transition-state theory on r2SCAN+rVV10 predicts that the reaction O-H* + Hf(NEtMe)4 → O-Hf(NEtMe)3* + HNEtMe (Hf(NEtMe)4 = tetrakis(ethylmethylamido)hafnium) on ZnO(0001) (wurtzite, hydroxylated, bridging OH 5.6/nm²) (1.08 nm² cell, gas at 10 Pa) (remark: this method missed its lab check on sticking probabilities; crowded by its periodic images; includes a rearrangement of the surface; other bonds change too; the polar slab has an unscreened field; with estimated vibrations) has an activation energy for reaction out of the adsorbed state from the Arrhenius equation at 250 °C of 0.53 eV, a log10 of the pre-exponential factor for the reaction from the adsorbed state in s⁻¹ at 250 °C of 14.3 and a log10(k/s⁻¹) from the adsorbed state at 250 °C of 9.3.
transition-state theory on ωB97M-V//r2SCAN+rVV10 gives the reaction [C6H12BO2]* + Ru(tmm)(CO)3 → [C6H12BO2]Ru(tmm)(CO)2* + CO (Ru(tmm)(CO)3 = tricarbonyl(trimethylenemethane)ruthenium) at a full inhibitor layer of pinacolborane (bound by HBpin + H* → BC6H12O2* + H2; 1.7 per nm²) on a-Si3N4 with 4.3 NH2/nm² and 4.3 NH/nm² (1.16 nm² cell, gas at 10 Pa) (remark: not checked against measurements; its edge-sharing tetrahedra may be unusually reactive; one patch of a glass that a learned potential made; the slab has a lower form; with estimated vibrations) a log10 of the site-normalised net rate (s⁻¹) at 150 °C, parallel reactions not considered of -15.6, a log10 of the site-normalised net rate (s⁻¹) at 250 °C, parallel reactions not considered of -12.6 and a log10 of the site-normalised net rate (s⁻¹) at 350 °C, parallel reactions not considered of -10.6.
rev-vdW-DF2//r2SCAN+rVV10 gives the reaction Mo(CO)6 → Mo(CO)5* + CO at a full inhibitor layer of (dimethylamino)dimethyl(octyl)silane (bound by SiMe2(nOct)(NMe2) + H* → SiC10H23* + C2H7N; 2.8 per nm²) on amorphous SiO2 with 4.1 OH per nm² (1.45 nm² cell) (remark: not checked against measurements; one patch of a glass that a learned potential made; the slab has a lower form) a reaction energy to the adsorbed products, relative to the separated reactants of 2.54 eV.
transition-state theory on optB88-vdW//r2SCAN+rVV10 predicts that the reaction [C2H5S]* + MoCl5 → Cl* + [C2H5S]MoCl4* at a full inhibitor layer of diethyl disulfide (bound by Et2S2 → 2 C2H5S*; 2.8 per nm²) on pristine (100) surface of TiN (1.78 nm² cell, gas at 10 Pa) (remark: not checked against measurements; from a constrained structure, not a true saddle; its electronic state is in doubt; the adsorbed precursor is ionized, so this holds only at about one per cell; the product can fall back, so it assumes a further step that takes 1 s; the top may be a constrained point on the way into the layer; with estimated vibrations) has a log10 of the site-normalised net rate (s⁻¹) at 250 °C, parallel reactions not considered of -5.7, a log10 of the site-normalised net rate (s⁻¹) at 400 °C, parallel reactions not considered of -7.6 and a log10 of the site-normalised net rate (s⁻¹) at 550 °C, parallel reactions not considered of -8.9.
transition-state theory on r2SCAN+rVV10 predicts that the reaction O-H* + Mo(PhEt)2 → O-Mo(PhEt)(PhEt·H)* (Mo(PhEt)2 = bis(ethylbenzene)molybdenum) on amorphous WO3 with 4.1 OH per nm² (a model of tungsten's native oxide) (1.46 nm² cell, gas at 10 Pa) (remark: this method missed its lab check on sticking probabilities; a lower path may exist; a spin crossing wasn't calculated; an electron probably moves on adsorption; one patch of a glass that a learned potential made; the adsorbed molecule is an ion; the path was followed in a higher electronic state; with estimated vibrations) has a log10 of the pre-exponential factor for the reaction from the adsorbed state in s⁻¹ at 250 °C of 11.1 and a log10(k/s⁻¹) from the adsorbed state at 250 °C of -0.3.
optB88-vdW//r2SCAN+rVV10 predicts that the reaction SiMe2(NMe2)2 → SiMe2(NMe2)* + NMe2* (SiMe2(NMe2)2 = bis(dimethylamino)dimethylsilane) on wz-CoO(0001) with 5.7 bridging OH nm⁻², as a model of the native oxide on cobalt (1.40 nm² cell) (remark: r2SCAN+rVV10 missed its lab check on barriers; this method nearly closes the oxide's gap) has a TS energy relative to separated reactants of -0.26 eV.
transition-state theory on rev-vdW-DF2//r2SCAN+rVV10 predicts that the reaction WF6 → WF5* + F* at a full inhibitor layer of butanethiol (bound by BuSH → C4H9S* + ½ H2; 6.1 per nm²) on clean (110) facet of W (1.48 nm² cell, gas at 10 Pa) (remark: not checked against measurements; from a constrained structure, not a true saddle; its electronic state is in doubt; the adsorbed precursor is ionized, so this holds only at about one per cell; the final products' energy is unknown; the inhibitors move aside, over an unknown barrier; the top may be a constrained point on the way into the layer; with estimated vibrations) has a log10 of the site-normalised net rate (s⁻¹) at 250 °C, parallel reactions not considered of -25.5, a log10 of the site-normalised net rate (s⁻¹) at 400 °C, parallel reactions not considered of -19.7 and a log10 of the site-normalised net rate (s⁻¹) at 550 °C, parallel reactions not considered of -16.0.
transition-state theory on rev-vdW-DF2//r2SCAN+rVV10 predicts that H2 adsorbed on Cu2O(100) with 5.6 bridging OH per nm² (a model of copper's native oxide), carrying the product of O-H* + MoO2Br2 → O-MoO2Br* + HBr (1.43 nm² cell, gas at 10 Pa) (remark: not checked against measurements) has a log10 θ_eq of the intact molecule at 250 °C, neglecting reactions of -7.0.
transition-state theory on rev-vdW-DF2//r2SCAN+rVV10 predicts that the reaction HfCl4 → HfCl3* + Cl* at a full inhibitor layer of pyridine (bound by pyridine → pyridine*; 1.9 per nm²) on native-oxide model for ruthenium consisting of a disordered RuO2 layer on Ru(0001) with 3.8 OH per square nanometre (1.57 nm² cell, gas at 10 Pa) (remark: not checked against measurements; an upper limit; its electronic state is in doubt; one patch of a glass that a learned potential made; the reference layer relaxed to a lower form; with estimated vibrations) has a log10 of the reaction probability at 250 °C of 0.0.
transition-state theory on optB88-vdW//r2SCAN+rVV10 gives bis(ethylcyclopentadienyl)ruthenium adsorbed on a full inhibitor layer of butanethiol (bound by BuSH → C4H9S* + ½ H2; 6.5 per nm²), less one molecule per cell, on pristine (110) surface of NiAl (0.92 nm² cell) (remark: not checked against measurements; the reference layer relaxed to a lower form; with estimated vibrations) an Arrhenius parameter E_a of molecular desorption at 250 °C of 0.92 eV, a log10 of the molecular desorption rate constant in s⁻¹ at 150 °C of 7.2, a log10 of the molecular desorption rate constant in s⁻¹ at 250 °C of 9.3 and a log10 of the molecular desorption rate constant in s⁻¹ at 350 °C of 10.8.
transition-state theory on rev-vdW-DF2//r2SCAN+rVV10 predicts that the reaction Al(iBu)3 → C12H26Al* + H* (by C-H scission; Al(iBu)3 = triisobutylaluminium) at a full inhibitor layer of butanethiol (bound by BuSH → C4H9S* + ½ H2; 5.7 per nm²), less one molecule per cell, on bare Ru(0001) (1.57 nm² cell, gas at 10 Pa) (remark: not checked against measurements; an unconfirmed saddle; with estimated vibrations) has an activation energy for reaction out of the adsorbed state from the Arrhenius equation at 250 °C of 0.73 eV, a log10(k/s⁻¹) from the adsorbed state at 250 °C of 5.9, a log10(k_rev/s⁻¹) at 250 °C of 11.5 and a log10 of the reaction probability at 250 °C of -8.0.
ωB97M-V//r2SCAN+rVV10 gives the reaction Ru(tmm)(CO)3 → RuC7H6O3* (in which the surface's O-H bond parts; Ru(tmm)(CO)3 = tricarbonyl(trimethylenemethane)ruthenium) at a full inhibitor layer of (dimethylamino)trimethylsilane (bound by SiMe3(NMe2) + H* → SiC3H9* + C2H7N; 3.1 per nm²) on hydroxylated monoclinic HfO2(-111), with 2.3 terminal OH and 2.3 bridging OH per nm² (1.31 nm² cell) (remark: not checked against measurements; other bonds change too) a reaction energy to the adsorbed products, relative to the separated reactants of 2.59 eV.
transition-state theory on ωB97M-V//r2SCAN+rVV10 gives bis(acetylacetonato)dicarbonylruthenium adsorbed on hydroxylated (-111) surface of monoclinic ZrO2, with 4.5 bridging OH groups per nm² (1.33 nm² cell) (remark: not checked against measurements; crowded by its periodic images; includes a rearrangement of the surface; the adsorbed molecule has a nearly broken bond) an Arrhenius parameter E_a of molecular desorption at 250 °C of 2.17 eV, a log10 of the molecular desorption rate constant in s⁻¹ at 150 °C of -4.4, a log10 of the molecular desorption rate constant in s⁻¹ at 250 °C of 0.6, a log10 of the molecular desorption rate constant in s⁻¹ at 350 °C of 3.9 and a log10 of the molecular desorption rate constant in s⁻¹ at 450 °C of 6.3.
transition-state theory on HSE06-D3(BJ)//r2SCAN+rVV10 gives the reaction O-[C3H9Si]* + WF6 → O-WF5* + [C3H9Si]F at a full inhibitor layer of (dimethylamino)trimethylsilane (bound by SiMe3(NMe2) + H* → SiC3H9* + C2H7N; 2.7 per nm²) on amorphous Al2O3 with 7.2 OH per nm² (1.11 nm² cell, gas at 10 Pa) (remark: not checked against measurements; one patch of a glass that a learned potential made; the slab has a lower form; with estimated vibrations) a log10 of the site-normalised net rate (s⁻¹) at 250 °C, parallel reactions not considered of -8.6, a log10 of the site-normalised net rate (s⁻¹) at 400 °C, parallel reactions not considered of -6.9 and a log10 of the site-normalised net rate (s⁻¹) at 550 °C, parallel reactions not considered of -5.9.
rev-vdW-DF2//r2SCAN+rVV10 gives the reaction Ru(tmm)(CO)3 → Ru(tmm)(CO)2* + CO* (Ru(tmm)(CO)3 = tricarbonyl(trimethylenemethane)ruthenium) on (2×1)-O/Mo(110) with 1/2 ML of O at 3-fold sites (1.12 nm² cell) (remark: not checked against measurements) a reaction energy to the adsorbed products, relative to the separated reactants of -0.91 eV.
rev-vdW-DF2//r2SCAN+rVV10 predicts that the reaction MoOCl4 → MoOCl3* + Cl* (opening one of the surface's Si-Ge bonds) on Si0.5Ge0.5(100) with OH on the Si end and H on the Ge end of each dimer, placed on alternate sides of the row (1.22 nm² cell) (remark: r2SCAN+rVV10 missed its lab check on barriers; a lower path may exist; an electron probably moves on adsorption; one random arrangement of the alloy; the saddle covers only part of the step; the saddle may be that of another motion) has a transition-state energy relative to the adsorbed state of 1.38 eV.